Simulation summary

cubic (SF₃)(BF₄) [P2₁3, no. 198], element: S | BSE on r2SCAN | BSE core-exciton binding energy of the first S K-edge peak: 7.9 eV | linear dichroism at the S 1s absorption edge: 0.00 Mb